crystal & system & method & remark & result \\
\hline
non-crystalline SiO2 with 4.1 surface OH groups per square nanometer & reaction O-H* + RuO4 → O-RuO3(OH)* at a full inhibitor layer of (dimethylamino)dimethyl(octyl)silane (bound by SiMe2(nOct)(NMe2) + H* → SiC10H23* + C2H7N; 2.8 per nm²), less one molecule per cell,, lateral cell area: 1.45 nm² & rev-vdW-DF2//r2SCAN+rVV10 & not checked against measurements; an unconfirmed saddle; one patch of a glass that a learned potential made; the reference layer relaxed to a lower form; the slab has a lower form & transition-state energy (relative to the separated reactants) 0.90 eV; activation barrier (from the adsorbed state) 1.28 eV; shift of the transition-state energy by the inhibitor (inhibited less uninhibited surface, each at its best site) 0.19 eV \\
non-crystalline HfO2 with 6.7 surface OH groups per square nanometer & tris(cyclopentadienyl)lanthanum adsorbed on a full inhibitor layer of (dimethylamino)trimethylsilane (bound by SiMe3(NMe2) + H* → SiC3H9* + C2H7N; 2.5 per nm²), less one molecule per cell,, lateral cell area: 1.19 nm² & transition-state theory on rev-vdW-DF2//r2SCAN+rVV10 & not checked against measurements; one patch of a glass that a learned potential made; with estimated vibrations & Arrhenius activation energy of molecular desorption (250 °C) 1.06 eV; log10 of the rate constant of molecular desorption in s⁻¹ (150 °C) 6.7; log10 of the rate constant of molecular desorption in s⁻¹ (250 °C) 9.2; log10 of the rate constant of molecular desorption in s⁻¹ (350 °C) 10.8 \\
bare Cu(111) & reaction Ru(chd)(CO)3 → Ru(chd)(CO)2* + CO* (Ru(chd)(CO)3 = tricarbonyl(1,3-cyclohexadiene)ruthenium) at a full inhibitor layer of aniline (bound by aniline → C6H6N* + ½ H2; 5.4 per nm²), less one molecule per cell,, 1.48 nm² cell & rev-vdW-DF2//r2SCAN+rVV10 & not checked against measurements; from a constrained structure, not a true saddle & transition-state energy (relative to the separated reactants) 2.59 eV; activation barrier (from the adsorbed state) 3.04 eV; shift of the transition-state energy by the inhibitor (inhibited less uninhibited surface, each at its best site) 3.02 eV \\
TiN (100), bare & reaction [C6H6N]* + Ru(chd)(CO)3 → [C6H6N]Ru(chd)(CO)2* + CO (Ru(chd)(CO)3 = tricarbonyl(1,3-cyclohexadiene)ruthenium) at a full inhibitor layer of aniline (bound by aniline → C6H6N* + ½ H2; 4.5 per nm²), less one molecule per cell,, 10 Pa gas pressure, 1.78 nm² cell & transition-state theory on r2SCAN+rVV10 & not checked against measurements; a spectator ligand has slipped on or left its metal; an unconfirmed saddle; with estimated vibrations & log10 of the prefactor of the reaction from the adsorbed state in s⁻¹ (250 °C) 12.3; log10 of the rate constant of the reaction from the adsorbed state in s⁻¹ (250 °C) -9.2 \\
clean Ru(0001) surface & reaction CoCp2 → C10H9Co* + H* (by C-H scission; CoCp2 = bis(cyclopentadienyl)cobalt) at a full inhibitor layer of butanethiol (bound by BuSH → C4H9S* + ½ H2; 5.7 per nm²), lateral cell area: 1.57 nm² & optB88-vdW//r2SCAN+rVV10 & not checked against measurements; a structure isn't fully relaxed; from a constrained structure, not a true saddle; the inhibitors move aside, over an unknown barrier & transition-state energy (relative to the separated reactants) 4.52 eV; activation barrier (from the adsorbed state) 5.27 eV; shift of the transition-state energy by the inhibitor (inhibited less uninhibited surface, each at its best site) 5.81 eV \\
clean Co(0001) surface & reaction [C4H9O3P]H* + Ru(EtCp)2 → [C4H9O3P]Ru(EtCp)* + EtCpH (Ru(EtCp)2 = bis(ethylcyclopentadienyl)ruthenium) at a full inhibitor layer of butylphosphonic acid (bound by BuPO3H2 → PC4H10O3* + ½ H2; 5.4 per nm²), lateral cell area: 1.47 nm² & r2SCAN+rVV10 & not checked against measurements; from a constrained structure, not a true saddle & transition-state energy (relative to the separated reactants) 7.19 eV; activation barrier (from the adsorbed state) 7.68 eV \\
wurtzite-structure (B4) CoO(0001) with 5.7 bridging OH per nm², standing in for the native oxide of cobalt & MoO2Cl2 adsorbed on a full inhibitor layer of butanethiol (bound by BuSH + OH* → C4H9S* + H2O; 5.7 per nm²), less one molecule per cell,, lateral cell area: 1.40 nm² & HSE06-D3(BJ)//r2SCAN+rVV10 & not checked against measurements; it binds more strongly between the inhibitors & molecular adsorption energy (negative if bound) -0.44 eV \\
W(110), with half a layer of O in threefold hollows (2×1) & HfCl4 adsorbed on a full inhibitor layer of (dimethylamino)trimethylsilane (bound by SiMe3(NMe2) → SiC3H9* + C2H6N*; 1.2 per nm²), less one molecule per cell,, 1.70 nm² cell & rev-vdW-DF2//r2SCAN+rVV10 & not checked against measurements & molecular adsorption energy (negative if bound) -1.84 eV \\
Si(100)-(2×1) with H-Si-Si-H surface dimers (one H per dimer atom) & MoOCl4 adsorbed, lateral cell area: 1.18 nm² & transition-state theory on optB88-vdW//r2SCAN+rVV10 & not checked against measurements; an electron probably moves on adsorption & Arrhenius activation energy of molecular desorption (250 °C) 0.81 eV; log10 of the rate constant of molecular desorption in s⁻¹ (150 °C) 6.9; log10 of the rate constant of molecular desorption in s⁻¹ (250 °C) 8.8; log10 of the rate constant of molecular desorption in s⁻¹ (350 °C) 10.0; log10 of the rate constant of molecular desorption in s⁻¹ (450 °C) 10.9 \\
(2×1) oxygen-covered Mo(110) surface (½ ML in threefold sites) & MoO2Cl2 adsorbed on a full inhibitor layer of (dimethylamino)trimethylsilane (bound by SiMe3(NMe2) → SiC3H9* + C2H6N*; 1.1 per nm²), less one molecule per cell,, lateral cell area: 1.82 nm² & r2SCAN+rVV10 & not checked against measurements & molecular adsorption energy (negative if bound) -2.59 eV \\
disordered RuO2 on Ru(0001) with an OH density of 3.8 nm⁻² (ruthenium native-oxide model) & reaction O-H* + Hf(NEtMe)4 → O-Hf(NEtMe)3* + HNEtMe (Hf(NEtMe)4 = tetrakis(ethylmethylamido)hafnium), 10 Pa gas pressure, 1.57 nm² cell & transition-state theory on rev-vdW-DF2//r2SCAN+rVV10 & this method missed its lab check on sticking probabilities; a by-product's leaving isn't counted; a lower path may exist; a lower, reacted state exists; a structure isn't fully relaxed; assumes that the by-product leaves before the product settles; includes a change of the surface's moments; includes a rearrangement of the surface; its electronic state is in doubt; one patch of a glass that a learned potential made; the product can fall back, so it assumes a further step that takes 1 s; with estimated vibrations & log10 of the net rate per site in s⁻¹, ignoring competing reactions (150 °C) 4.1; log10 of the net rate per site in s⁻¹, ignoring competing reactions (250 °C) 4.1; log10 of the net rate per site in s⁻¹, ignoring competing reactions (350 °C) 4.0; log10 of the net rate per site in s⁻¹, ignoring competing reactions (450 °C) 4.0 \\
clean Rh(111) surface & reaction Ru(EtCp)2 → C14H17Ru* + H* (by C-H scission; Ru(EtCp)2 = bis(ethylcyclopentadienyl)ruthenium) at a full inhibitor layer of butanethiol (bound by BuSH → C4H9S* + ½ H2; 7.0 per nm²), less one molecule per cell,, lateral cell area: 0.99 nm² & r2SCAN+rVV10 & not checked against measurements; a higher saddle may lie on the way; r2SCAN+rVV10's magnetism here may be an artefact; the reference layer relaxed to a lower form & transition-state energy (relative to the separated reactants) 2.94 eV; activation barrier (from the adsorbed state) 3.65 eV; shift of the transition-state energy by the inhibitor (inhibited less uninhibited surface, each at its best site) 4.80 eV \\
Ge(100)-(2×1), with one H on each dimer atom & reaction Ge-H* + MoCl5 → Ge-Cl* + MoHCl4, 1.28 nm² cell & HSE06-D3(BJ)//r2SCAN+rVV10 & r2SCAN+rVV10 missed its lab check on barriers; a lower path may exist; an electron probably moves on adsorption; its electronic state is in doubt & activation barrier (from the adsorbed state) 0.52 eV \\
bare Ru(0001) versus amorphous HfO2 with 6.7 F per nm² & initial uptake of tricarbonyl(2,3-dimethylbutadiene)ruthenium with no inhibitor, precursor at 10 Pa & transition-state theory on optB88-vdW//r2SCAN+rVV10 (no better than guessing on published processes) & r2SCAN+rVV10 missed its lab check on sticking probabilities; first steps on ideal surfaces, not a film's selectivity; one patch of a glass that a learned potential made; the slab has a lower form; this approach missed its lab check on selectivity; uptake on Ru(0001) may be too high & log10 of the uptake rate on Ru(0001) over that on fluorinated HfO2 (150 °C) 7.2; log10 of the uptake rate on Ru(0001) over that on fluorinated HfO2 (250 °C) 6.9; log10 of the uptake rate on Ru(0001) over that on fluorinated HfO2 (350 °C) 6.7 \\
clean tetragonal W2N(001) with a β-Mo2N-type structure & reaction Ru(EtCp)2 → C14H17Ru* + H* (by C-H scission, on the surface's metal atoms; Ru(EtCp)2 = bis(ethylcyclopentadienyl)ruthenium), 10 Pa gas pressure, 1.46 nm² cell & transition-state theory on rev-vdW-DF2//r2SCAN+rVV10 & this method missed its lab check on sticking probabilities; crowded by its periodic images; its electronic state is in doubt; the adsorbed molecule has a nearly broken bond; the slab has a lower form & log10 of the net rate per site in s⁻¹, ignoring competing reactions (150 °C) 4.2; log10 of the net rate per site in s⁻¹, ignoring competing reactions (250 °C) 4.1; log10 of the net rate per site in s⁻¹, ignoring competing reactions (350 °C) 4.1; log10 of the net rate per site in s⁻¹, ignoring competing reactions (450 °C) 4.1 \\
Mo native oxide, modeled as a-MoO3 with 4.1 OH/nm² & MoO2Cl2 adsorbed on a full inhibitor layer of ethanol (bound by EtOH + OH* → C2H5O* + H2O; 3.4 per nm²), less one molecule per cell,, 10 Pa gas pressure, 1.46 nm² cell & transition-state theory on optB88-vdW//r2SCAN+rVV10 & not checked against measurements; one patch of a glass that a learned potential made; with estimated vibrations & log10 of the equilibrium fractional coverage by the intact molecule, ignoring reactions (400 °C) -6.9 \\
amorphous Si2N2O with surface coverages of 1.7 nm⁻² for NH2, 3.4 nm⁻² for OH and 3.4 nm⁻² for NH & reaction O-[C3H9Si]* + Hf(NMe2)4 → O-Hf(NMe2)3* + [C3H9Si]NMe2 (Hf(NMe2)4 = tetrakis(dimethylamido)hafnium) at a full inhibitor layer of (dimethylamino)trimethylsilane (bound by SiMe3(NMe2) + H* → SiC3H9* + C2H7N; 2.5 per nm²), less one molecule per cell,, lateral cell area: 1.18 nm² & optB88-vdW//r2SCAN+rVV10 & not checked against measurements; its edge-sharing tetrahedra may be unusually reactive; one patch of a glass that a learned potential made; the slab has a lower form & reaction energy (from the separated reactants to the adsorbed products) -0.45 eV; reaction energy (from the separated reactants to the separated products) -0.72 eV \\